We ran DFT-r2SCAN on CsTl₂AlF₆ in R3̄m and found that its r2SCAN band gap without spin-orbit coupling is 5.04 eV.